1. Σ59(553)[11̄0] symmetric tilt GB in fcc Cu: r2SCAN (remark: not checked against measurements) work of separation 2.60 J/m²
2. amorphous Ga-Zn oxide (Ga:Zn = 1:1), O atom (bonded to 1 Ga and 2 Zn; 3.09 Å from the defect) at interstitial H (charge -1; as H on metal; nearest metals Ga at 1.6 Å, Ga at 2.2 Å, Ga at 3.0 Å, Zn at 3.1 Å and Zn at 3.3 Å): HSE06 on r2SCAN geometries (remark: such values missed their lab check; a learned potential made the glass; usually not the lowest form at this charge) quadrupole coupling C_Q of ¹⁷O -3.37 MHz
3. unsupported 2-cation-layer slab model of the brookite TiO₂ (111) surface, 9.2 x 5.4 x 5.1 Å reference cell for hkl, uncovered surfaces: one-shot HSE06 on r2SCAN+rVV10 orbitals and geometries (remark: not checked against measurements; the k-mesh can miss a band edge) ionisation energy (face with the higher vacuum level) 8.47 eV, ionisation energy (face with the lower vacuum level) 8.36 eV
4. reaction Al(acac)(CH3)* → Al(acac)* + CH3* on Al/Rh-terminated RhAl(110), acac: acetylacetonate: harmonic transition-state theory on optB88-vdW//rev-vdW-DF2 (remark: the same calculation in rev-vdW-DF2 missed its lab check on barriers) log10 of the forward rate constant in s⁻¹ (200 °C) 3.0, log10 of the forward rate constant in s⁻¹ (300 °C) 5.2, log10 of the forward rate constant in s⁻¹ (400 °C) 6.7, log10 of the backward rate constant in s⁻¹ (300 °C, per site at unit coverages) 6.4